Computed values

| Formula | Symmetry | System | Theory | Remark | Result |
|---|---|---|---|---|---|
| reaction NbH3Cp2* + H* → NbH3(Cp)* + CpH* on Si-terminated NbSi2(10-12) | - | - | harmonic transition-state theory on optB88-vdW//rev-vdW-DF2 | the same calculation in rev-vdW-DF2 missed its lab check on barriers; the saddle is only one stage's, and another may be higher; the barrier may be far too high, as the path may not begin at the reactant's lowest pose; DFT didn't follow the whole path | log10 of the forward rate coefficient in s⁻¹ per surface site at 200 °C, for unit coverages of the reactants -2.7; log10 of the forward rate coefficient in s⁻¹ per surface site at 300 °C, for unit coverages of the reactants -0.2; log10 of the forward rate coefficient in s⁻¹ per surface site at 400 °C, for unit coverages of the reactants 1.6 |
| α-quartz SiO2 | P3221 | substitutional As impurity at the Si site adjacent to a substitutional C impurity at the O site, charge 0, spin 1/2, about C1 symmetry, nucleus: Si with 3 O at 1.60 to 1.63 Å and 1 C at 1.85 Å, 1.85 Å from the atom with the most spin | PBEsol on HSE06 geometries | the isotropic part lacks core polarization | isotropic ²⁹Si hyperfine parameter A_iso 38.3 MHz; axial component b of the ²⁹Si hyperfine tensor (A∥ = a + 2b) -2.00 MHz |
| β-Si3N4(0001) surface with OH and NH densities of 6.0 and 6.0 nm⁻², respectively | - | MoO2Br2 adsorbed, lateral cell area 1.50 nm², under 10 Pa of gas | transition-state theory on r2SCAN+rVV10 | not checked against measurements; the slab has a lower form | common logarithm of the fraction of sites occupied by the intact molecule at equilibrium at 250 °C, disregarding reactions -6.7 |
| wurtzite-structure AlN containing 16.7 at.% zinc and 16.7 at.% zirconium relative to total cations | - | (0001) film, 0% biaxial strain, one Al32Zn8Zr8N48 SQS, single-domain | DFT-PBEsol | not checked against measurements | 33 component of the piezoelectric stress tensor e 2.22 C/m²; 31 component of the piezoelectric stress tensor e -0.71 C/m²; 15 component of the piezoelectric stress tensor e -0.34 C/m²; piezoelectric stress constant e31,f of a clamped thin film -1.83 C/m² |
| ZnSe | F-43m | 30° Shockley partial, Burgers vector 1/6⟨112⟩, line along ⟨110⟩, glide plane (111), core structure: glide set, unreconstructed, dipole array with cores 19 Å apart | HSE06 on r2SCAN geometries | the same calculation in r2SCAN missed its lab check | core energy relative to the lowest-energy core structure in r2SCAN, average of the Se and Zn cores 0.001 eV/Å |
| gaseous Ge(iPr)Cl3⁻ | - | doublet, anion of: trichloro(isopropyl)germane | ωB97X-D3(BJ) | - | minimum Cl atomic spin population (Hirshfeld) 0.07; maximum Hirshfeld spin population on a single Cl atom 0.19 |
| tin-doped germanium (Fd-3m) with a substitutional dopant concentration of 8.1×10²⁰ cm⁻³ (1.85 at.%) | - | periodic arrangement of neutral dopant atoms, undoped bulk r2SCAN cell dimensions, without spin-orbit coupling, E_CBM evaluated at L | LAK on r2SCAN geometries | not checked against measurements | conduction valley offset ΔE_Γ from the band edge (undoped host) 0.032 eV; dopant-induced change in the offset of the zone-center conduction valley from the band edge -0.020 eV; energy of the Δ valley (0.81 of the way from Γ to X) above the conduction band minimum in the undoped host 0.300 eV; doping-induced shift of the conduction band valley at 0.81 of the way from Γ to X relative to the band edge -0.022 eV |
| non-crystalline InGaZnO4 | - | Zn atom (bonded to 5 O; to 4 O without the defect; 3.28 Å from the defect) at interstitial H (charge -1; as H on metal; nearest metals In at 1.9 Å, In at 2.0 Å, Zn at 3.3 Å, Zn at 3.3 Å and Ga at 3.3 Å) | DFT (r2SCAN) | not checked against measurements; a learned potential made the glass; usually not the lowest form at this charge; without the cell's charged background, about 0.2 eV higher per unit of positive charge; with the core hole its sign may differ | ΔE_B(Zn 1s, initial state) with respect to the pristine-film Zn average -0.10 eV; initial-state chemical shift of the Zn 1s XPS binding energy from the same atom's defect-free value -0.14 eV |
| antipolar Pbca phase of ZrO2 with Ca substituted on 3.12% of the cation sites and 1.56% of the O sites vacant for charge compensation | - | ε_xx = ε_yy = +1% referred to the polar phase's (111) plane, this phase's own lowest-energy orientation, one SQS realization, Zr31CaO63 | DFT (r2SCAN) | not checked against measurements | ΔE vs. polar Pca21 film -2.6 meV per formula unit |
| HCl(ads) → Cl(ads) + H(ads) on Ru(0001) with 7.9 Cl atoms per nm² preadsorbed | - | 1.02 nm² surface supercell | harmonic transition-state theory on rev-vdW-DF2 | this method missed its lab check on clean surfaces' barriers | base-10 logarithm of the forward reaction rate constant in s⁻¹ at 200 °C 7.8; base-10 logarithm of the forward reaction rate constant in s⁻¹ at 300 °C 8.6; base-10 logarithm of the forward reaction rate constant in s⁻¹ at 400 °C 9.1; log10 of the reverse rate coefficient in s⁻¹ per surface site at 300 °C, for unit coverages of the reacting species 8.8; log10 of the unblocked reaction probability per gas-surface encounter at 300 °C (no blocking by the layer) -4.3 |
| reaction BCl(OH2)(g) → B(OH2)(g) + Cl(g) | - | - | r2SCAN-D4//ωB97X-D3(BJ) | not checked against measurements | BDE(0 K) 5.00 eV |
| amorphous In-Ga-Zn oxide (In:Ga:Zn = 10:1:1) | - | In atom (bonded to 6 O; 3.44 Å from the defect) at interstitial H (charge -1; as a hydroxyl; nearest metals In at 2.6 Å, Ga at 2.7 Å, In at 2.7 Å, In at 3.1 Å and Zn at 3.2 Å) | DFT (r2SCAN) | such values missed their lab check, which had only other elements; a learned potential made the glass; metals trap two of the electrons, and in HSE06 such forms are almost never as stable as charge +1; includes a lasting rearrangement of the glass | nuclear quadrupole interaction constant C_Q(¹¹⁵In) 160 MHz; quadrupolar asymmetry parameter η_Q 0.82 |
| amorphous 2:1:2 indium-gallium-zinc oxide | - | O atom (bonded to 3 In and 1 Zn at 1.97 to 2.32 Å), no defects, quench #2 | HSE06 on r2SCAN geometries | such values missed their lab check; a learned potential made the glass | ¹⁷O quadrupolar coupling constant C_Q -1.14 MHz |
| hydrogen-terminated Ge(001)-2×1 surface, in-plane strain −1.5% (positive = tensile) | - | reaction H* + H* → H2(g) (recombinative desorption) with one atom from each of two neighbouring top atoms that aren't dimerised (GeH-H and GeH-H), surface cell area 2.48 nm² | HSE06-D3(BJ)//r2SCAN+rVV10 | not checked against measurements | reaction energy ΔE_r to the isolated products 0.00 eV; reaction energy, final state = products on the surface before desorption -0.02 eV; desorption energy E_des (gaseous product) 0.02 eV |
| the gas-phase reaction BHMe2 → BHMe + Me | - | - | a collision-limit estimate on CCSD(T)//PBE0-D3(BJ) | not checked against measurements | upper-bound log10 k(p→∞) at 200 °C, with k in s⁻¹ -29.5; upper-bound log10 k(p→∞) at 300 °C, with k in s⁻¹ -21.1; upper-bound log10 k(p→∞) at 400 °C, with k in s⁻¹ -15.3 |
| amorphous indium-zinc oxide (1:3 In:Zn) | - | O atom (bonded to 1 In and 3 Zn; 3.06 Å from the defect) at an O vacancy holding one H (charge +1; as H on metal; the missing O was bonded to 2 In and 2 Zn; nearest metals Zn at 1.8 Å, Zn at 2.3 Å, In at 2.5 Å, In at 2.6 Å and Zn at 2.8 Å) | DFT (r2SCAN) | not checked against measurements; a learned potential made the glass; without the cell's charged background, about 0.2 eV higher per unit of positive charge; with the core hole its sign may differ | ΔE_B(O 1s, initial state) with respect to the pristine-film O average -0.08 eV; initial-state chemical shift of the O 1s XPS binding energy from the same atom's defect-free value 0.00 eV |
| chlorine-doped In2O3 (Ia-3) containing 9.5×10²⁰ cm⁻³ of substitutional Cl_O (2.08% of that sublattice) | - | periodic dopants in charge state q = 0, undoped lattice parameters from r2SCAN, w/o SOC | HSE06 on r2SCAN geometries | not checked against measurements | root-mean-square matrix element for electron scattering by dopants, multiplied by the cell volume, at wavevector transfer 0.62 Å⁻¹ and 1.21 eV from the band edge 17 eV Å³ |
| dimerized Si(100) (2×1) with a monolayer of Cl, one on each dimer atom | - | Cl atom (in CH3AlCl; bonded to Al) of reacted AlMe2Cl (split into CH3AlCl2 (with Cl from the slab, with no bond to the surface) and CH3 (on Si)), θ = 0.85 nm⁻² | HSE06 ΔSCF on r2SCAN+rVV10 geometries | not checked against measurements; other products may be lower | core-level Cl 2p3/2 binding-energy shift (relative to Cl bonded to Al in gaseous AlMe2Cl) -0.61 eV |
| cubic BAs | - | substitutional C impurity at the As site, charge -1, atom: B with 4 As at 2.06 to 2.07 Å, 4.0 Å from the defect | PBEsol ΔSCF on r2SCAN geometries | such values missed their lab check, which had only other elements | B 1s binding energy shift with respect to the pristine bulk -0.43 eV |
| dissociation of adsorbed CH3NH into adsorbed CH3N and H on Ir(111) | - | - | r2SCAN+rVV10//rev-vdW-DF2 | not checked against measurements | reaction energy for separately adsorbed reactants and products -0.50 eV |
| Al(N(CH3)2)2Cp adsorbed on Al-terminated Al3Ta(110) | - | - | rev-vdW-DF2 | this method missed its lab check on binding energies | harmonic Gibbs free energy of adsorption at 10 Pa and 200 °C -1.37 eV; harmonic Gibbs free energy of adsorption at 10 Pa and 300 °C -1.02 eV; harmonic Gibbs free energy of adsorption at 10 Pa and 400 °C -0.68 eV |
| Fe-substituted wurtzite AlN (16.7% cation-site substitution) | - | zero stress, one Al40Fe8N48 special quasirandom structure (SQS) | hybrid DFT (HSE06) | the same calculation in r2SCAN+rVV10 missed its lab check; an electronic state is unsure | high-frequency dielectric constant perpendicular to the c axis 4.65; electronic dielectric constant along [0001] 4.88 |
| the aqueous cleavage of the In-O bond of In(OH)2(H2O)-OIn(OH)2(H2O) (a cluster model of In2O3) by oxalic acid | - | 3 further explicit waters, etchant at 1 mol/L, a path on which the metal first binds the new group | LC-ωPBE-D3(BJ)/SMD//B3LYP-D4 | this method missed its lab check; the change with temperature is unreliable; rough, as its top isn't a saddle; the metal has fewer neighbors than in many solids, so may react far more easily than its film; the metal may hold too few waters; ωB97M-V's barriers on metals are below measured ones; forms with a further bridge, which can be much lower, were left out | log10 of the pseudo-first-order Eyring rate constant per bond in s⁻¹ at 80 °C and 1 mol/L etchant 4.6 |
| SiI4 on Si-terminated CoSi2(111) | - | - | optB88-vdW//rev-vdW-DF2 | the same calculation in rev-vdW-DF2 missed its lab check on binding energies | harmonic Gibbs free energy of adsorption at 10 Pa and 200 °C 0.48 eV; harmonic Gibbs free energy of adsorption at 10 Pa and 300 °C 0.74 eV; harmonic Gibbs free energy of adsorption at 10 Pa and 400 °C 1.00 eV |